Simulation summary

Ag2ZnSiSe3S (Cm) by hybrid DFT (HSE06) => calculated E_gap 1.5 eV
ordered Hf₀.₇₅Zr₀.₂₅O₂ (I4̄2m) by hybrid DFT (HSE06) => calculated E_gap 6.2 eV
AlAu₆Mg₈ (Pm3̄m) by DFT (r2SCAN) => calculated E_gap 0.0 eV
zirconium monoboride (R3̄m) by r2SCAN+D4 => calculated E_gap 0.0 eV; vs measured: ZrB (cubic, Fm-3m): band gap = 0 eV (a metal, no gap)
MgCu2-type Al₂Sc by DFT (PBEsol) => calculated E_gap 0.0 eV; vs measured: band gap = 0 eV (C15 (Cu2Mg type), a metal, no gap)
GaNO₂Zn₂ (P6₃mc) by hybrid DFT (HSE06) => calculated E_gap 2.5 eV
chalcopyrite As₂MgSn by DD-RSH-CAM with spin-orbit coupling => calculated E_gap 1.2 eV
C₆H₄B₂N₂SeCl₆ (C2/c) by DD-RSH-CAM with spin-orbit coupling => calculated E_gap 3.8 eV
B₂C₂Mg (Ibam) by hybrid DFT (HSE06) => calculated E_gap 1.3 eV
BaGe2P2 (P42mc) by G0W0 with spin-orbit coupling => calculated E_gap 1.3 eV
Br₆GdRb₃ (C2/c) by hybrid DFT (HSE06) => calculated E_gap 5.3 eV
gallium(III) arsenate (C222₁) by hybrid DFT (HSE06) => calculated E_gap 5.4 eV
Ti2MoIr (Fm-3m) by DFT (LDA) => calculated E_gap 0.0 eV
Ag₂CdSSe₃Sn (Cm) by hybrid DFT (HSE06) => calculated E_gap 0.8 eV
palmierite-type Ba₃Nb₂O₈ by hybrid DFT (HSE06) => calculated E_gap 6.2 eV
alpha'-distrontium silicate by DD-r2SCANH with spin-orbit coupling => calculated E_gap 8.1 eV
caesium triborate (P2₁2₁2₁) by hybrid DFT (HSE06) => calculated E_gap 7.2 eV; vs measured: optical gap = 7.42 eV (absorption edge)
Co₄₇Ga₁₆Sc (Fmm2) by DFT (r2SCAN) => calculated E_gap 0.0 eV
ReTe2 (P-1) by r2SCAN+rVV10 => calculated E_gap 0.6 eV
Li₂O₆TeZr (R3) by r2SCAN+rVV10 => calculated E_gap 3.8 eV; vs measured: band gap = 4.06 eV
rock-salt gallium mononitride (Fm3̄m) by evGW0 => calculated E_gap 2.1 eV; vs measured: GaN (phase not stated): band gap = 3.4 eV (direct, approximate)
GeH₂K₃NO₃ (P1̄) by hybrid DFT (HSE06) => calculated E_gap 5.0 eV
Na2MnO3 (C2/m) by hybrid DFT (HSE06) => calculated E_gap 3.9 eV
Ba₂O₇SrTi₂ (I4/mmm) by hybrid DFT (HSE06) => calculated E_gap 3.5 eV